{"compound": "α-cristobalite SiO2(101) with 4.9 Cl per nm²", "system": "etch step (*O)3SiCl + H2O(g) → (*O)2SiCl(OH) + *OH (H2O breaking the Si-O back bond), 1.63 nm² cell", "method": "transition-state theory on HSE06-D3(BJ)//r²SCAN+rVV10", "remark": "r2SCAN+rVV10 missed its lab check on barriers", "log10 of the elementary-step rate per free surface site in s⁻¹ from the gas at p = 1 Torr and T = 25 °C": -17.4, "log10 of the elementary-step rate per free surface site in s⁻¹ from the gas at p = 1 Torr and T = 250 °C": -9.0, "log10 of the elementary-step rate per free surface site in s⁻¹ from the gas at p = 1 Torr and T = 600 °C": -4.4, "log10 of the rate constant in s⁻¹ for reaction from the adsorbed state at 25 °C": -10.7, "log10 of the rate constant in s⁻¹ for reaction from the adsorbed state at 250 °C": -1.4}